Simulation summary

Compound	Symmetry	Theory	Result
Mg$_3$Ni$_5$PdSb$_3$	No. 44	MACE-MPA-0 (machine-learned potential)	polycrystalline transverse sound velocity 2.031 km/s; θ$_D$ from the mean sound velocity 274.5 K
In5AlSb3As3	P3m1	PET-OMat-S (machine-learned potential)	Voigt–Reuss–Hill shear modulus 20.39 GPa; VRH Young's modulus 52.69 GPa; C11 70.87 GPa; C12 28.72 GPa; C13 24.73 GPa; C33 83.03 GPa
AuLuOSe	No. 67	GGA-PBEsol	lowest zone-center optical phonon frequency (negative if imaginary) 22.24 cm-1
Al$_4$AsBa$_2$Si$_3$	No. 115	GGA-PBEsol	C33 121.8 GPa; C44 39.84 GPa; Poisson's ratio (Hill) 0.281; aggregate compressional wave velocity V$_P$ 5.067 km/s; polycrystalline transverse sound velocity 2.796 km/s; θ$_D$ from the mean sound velocity 332.5 K